| formula | symmetry | method | remark | result |
|---|---|---|---|---|
| Tl2Pt3SnS6 | P-3m1, no. 164 | r2SCAN meta-GGA | - | magnetic moment per atom 0.00 Bohr magnetons per atom |
| NaNbN2 | R-3m | G0W0 with the Wannier-Mott model (from r2SCAN) | estimated for the indirect exciton, with the direct one at 2.02 eV, and with the binding by the Wannier-Mott model | calculated E_g^opt (G0W0+BSE) 1.76 eV |